According to vdW-DF3-opt1, W4SiGe7 in Imm2 has a computed band gap of 0.00 eV.
At the LDA level, TiTa2C3 in Immm (on the lattice of HfTa2C3) shows an electronic DOS in a window of about ±0.2 eV centered on the Fermi energy of 0.322 states/eV per atom.
At the PBEsol+D3(BJ) level, CdHg2Zn3Se6 in Pmm2 (remark: doubtful: the gap is so narrow that the bands may be crossed or inverted) shows a computed band gap of 0.13 eV.
At the v2-sregTM level, Ca₄CdCuO₆ in C2/m shows a max. atomic spin moment m_s of 0.525 μ_B.
At the SCAN level, NaZn2GaO4 in I-42m (+2% biaxial strain in the (110) plane, other dimensions held) shows a computed band gap of 1.94 eV.
At the mBEEF level, Rb₂AgRhH₆ in P-3m1 shows a ΔH_f of -0.30 eV atom⁻¹.
At the PBEsol level, ScNbMoGa in P4mm (under biaxial strain of +1% in the (110) plane, other dimensions fixed) shows a computed band gap of 0.00 eV.
At the PET-OMat-S (machine-learned potential) level, TiAu₅ in P-62m shows a lowest ω_opt(Γ) (< 0 if imaginary) of 53.08 cm-1.
According to PET-MAD-S 1.6 (machine-learned potential), ZnPtSn in F-43m has a ΔH_f of -0.48 eV atom⁻¹.
At the HSE06 level, VWNbRu in F-43m shows an electronic DOS in a window of about ±0.2 eV centered on the Fermi energy of 0.257 states/eV per atom.
According to r²SCAN, Ba₂MgS₃ in Immm has a lowest ω_opt(Γ) (< 0 if imaginary) of -160.9 cm-1, an orientationally averaged electronic relative permittivity ε_r,∞ of 4.779 and a polarization-averaged long-wavelength refractive index of 2.186.
At the r²SCAN level, AlPbP in P3m1 shows a computed band gap of 0.00 eV.
According to HSE06, Cd₃ZnTeS₃ in Pmm2 has a computed band gap of 1.62 eV.
According to PBEsol, RbBa₂AgBr₆ in R3 (remark: doubtful) has a hole effective mass m_h* harmonically averaged over directions of 4.519 m_e.
At the r2SCAN+rVV10 level, AlBN₂ in Cm ((010)-plane biaxial strain: -0.5%) shows an elastic strain energy of 0.821 meV/atom and a half-trace of the in-plane stress tensor (compression negative) of -2.638 GPa.
According to r²SCAN, NiAg₃In₂ in P2/m has an avg. NN distance at the Ni site (12 neighbors) of 2.879 Å.
According to r²SCAN, Mg2Cd4S3Se3 in P3m1 (-1% biaxial strain in the (0001) plane) has a computed band gap of 1.55 eV.
According to LDA, HgZn₃STe₃ in R3m has a ΔH_f of -0.36 eV atom⁻¹.
At the PET-OMAD-S (machine-learned potential) level, Ca2Mg3CdSb4 in Cm shows a shear modulus (VRH average) of 25.28 GPa, a Young's modulus E in the Hill approximation of 62.89 GPa, a maximum zone-centre vibrational frequency of the computational cell of 266.9 cm-1, a ΔH_mix relative to CaMg₂Sb₂ (P-3m1) and CaCd₂Sb₂ (P-3m1) of -4.692 meV/atom, a Poisson's ratio from the Hill-averaged bulk and shear moduli of 0.244 and a polycrystalline longitudinal sound velocity of 4.066 km s⁻¹.
According to r2SCAN+D3(BJ), VSTe in P-6m2 has a ΔH_f of -0.68 eV atom⁻¹.
Experimentally, GaN (P63mc) has a thermal conductivity of 210 W/(m K) (hexagonal), a thermal conductivity of 2 W/(cm K) (single crystal, 1e+18 carriers per cm³, in the basal plane, 298 K, n-type, laser flash) and a thermal conductivity of 200 W/(m K) (along c). According to PET-MAD-S 1.6 (machine-learned potential), wurtzite GaN in P6₃mc has a Tr(κ_L)/3 at 300 K of 221.9 W m-1 K-1, an in-plane (⊥ c) lattice thermal conductivity at 300 K of 220.7 W m-1 K-1, a κ_L along the c axis at 300 K of 224.4 W m-1 K-1 and a lattice thermal conductivity (κ_xx + κ_yy + κ_zz)/3 at 300 K with one isotope per element of 301.3 W m-1 K-1.
According to LDA (VWN), MnGaSn in I4mm ((001)-plane biaxial strain: +1.5%) has an electronic DOS in a window of about ±0.4 eV centered on the Fermi energy of 0.754 states/eV per atom and a max. atomic spin moment m_s of 3.208 μ_B.
At the PET-OMAD-S (machine-learned potential) level, La₃Ga in I4/mmm shows a lowest ω_opt(Γ) (< 0 if imaginary) of 38.87 cm-1.
At the PBEsol level, CdVO₃ in Cmcm shows a lowest ω_opt(Γ) (< 0 if imaginary) of 60.72 cm-1.